revPBE run on monoclinic Ag₃VO₄ finished: calculated minimum direct band gap = 1.50 eV
vdW-DF2 run on sursassite Mn₂Al₃Si₃O₁₁(OH)₃ finished: calculated minimum direct band gap = 2.21 eV